Task: estimate the PBEsol + non-self-consistent spin-orbit coupling on rescaled r2SCAN geometries result for a freestanding [001]-oriented nanowire, 0.45 nm in diameter, of diplatinum silicide (Pt2Si) (I4/mmm) (6 atoms per repeat, as Pt4Si2, 300 K, current along the wire) (remark: not checked against measurements; partly reconstructed from the ideal cut).
Answer: ballistic conductance (Fermi level shifted by -0.2 eV) 0.999 G₀, ballistic conductance (Fermi level shifted by -0.1 eV) 0.946 G₀, ballistic conductance (Fermi level shifted by +0.1 eV) 0.976 G₀ and ballistic conductance (Fermi level shifted by +0.2 eV) 1.50 G₀